DFT results

monoclinic LiEuW2O8 (space group P2/c) was studied in r²SCAN, where its formation energy per atom equals -2.6 eV atom⁻¹. monoclinic Y6SbAs3P2 (space group C2/m) was studied in r²SCAN, where its mean atomic volume equals 25 Å³ per atom. Within HSE06, rhombohedral CsK2LaCl6 (space group R3) is found to have a calculated electronic band gap of 6.6 eV. Within r²SCAN+rVV10, monoclinic CsCoTiSe3 (space group P21/m) is found to have a mean atomic volume of 25 Å³ per atom. Within r²SCAN+rVV10, rhombohedral ScTlPo2 (space group R-3m) is found to have a polonium 6p occupation number per atom of 4.5 and an EF-referenced center of mass of the occupied Po 6p partial DOS of -3.09 eV. Within r²SCAN, orthorhombic La3MgAg (space group Cmcm) is found to have an average La Bader charge of 0.65 e, an average Mg Bader charge of -0.47 e and an average Ag Bader charge of -1.49 e. Within r²SCAN, Fe3Co (space group Cmmm) is found to have an unscreened intraband plasma energy of 6.35 eV, a smallest principal value of unscreened ħω_p of 6.26 eV, a first (lowest) plasmon energy of 7.05 eV, a LSPR quality factor −ε′/ε″ (λ = 633 nm) of 0.05, a solar absorptivity of the opaque material of 38 % and a visible light transmittance of a 10 nm film of 23 %. Within r²SCAN, orthorhombic Mg2CuGa3 (space group Pmm2) is found to have a L* value of 89, an a* of 1, a CIELAB yellow-blue coordinate b* of 2 and a chroma (C*ab) of 2. Within r²SCAN, tetragonal La3Ta2N5Se2 (space group I4/mmm) is found to have a Pugh's ductility index (B/G) of 1.71, a speed of sound (longitudinal) of 5.20 km/s, a shear wave velocity of 2.98 km/s, a Debye-averaged speed of sound of 3.31 km/s, a Debye temperature of 384 K and a lower limit of lattice thermal conductivity of 0.94 W/(m·K). type-II clathrate germanium was studied in r²SCAN + spin-orbit coupling, where its SOC-corrected r2SCAN band gap equals 1.06 eV. triclinic CuZn11Mo12O48 (space group P1) was studied in r²SCAN+U, where its energy above hull (E_hull) equals 6 meV/atom and its mass per unit volume equals 4.34 g/cc. Within r²SCAN+rVV10, monoclinic FrAs2 (space group C2/m) is found to have a hole mass 4° off the c-axis of 0.40 m₀, a b-axis hole mass mh,b of 1.7 m₀ and a hole effective mass at 4° from the normal to the bc plane of 2.5 m₀. monoclinic Cs2TiCl2F4 (space group C2/m) was studied in r²SCAN+rVV10, where its average Cs Bader charge equals 0.91 e, its average Ti Bader charge equals 2.41 e, its average Cl Bader charge equals -0.67 e and its average F Bader charge equals -0.72 e. Within r²SCAN+U, tetragonal Cs2UTeI5 (space group I4mm) is found to have a mean Bader atomic volume of cesium of 42.9 Å^3, a mean Bader atomic volume of uranium of 21.4 Å^3, a mean Bader atomic volume of tellurium of 54.1 Å^3 and a mean Bader atomic volume of iodine of 52.5 Å^3. β-Ba3Y(BO3)3 was studied in r²SCAN, where its stiffness matrix element C15 equals 8.7 GPa. tetragonal ScPd7P2 (space group I4/mmm) was studied in r²SCAN, where its intraband plasma frequency equals 4.17 eV, its r.m.s. Fermi speed equals 5.15 ×10⁵ m/s, its bulk resistivity × electron mean free path equals 16.5 ×10⁻¹⁶ Ω m², its min. plasma freq. equals 3.64 eV, its Drude plasma energy (maximum over directions) equals 4.41 eV and its best-axis ρλ equals 13.9 ×10⁻¹⁶ Ω m².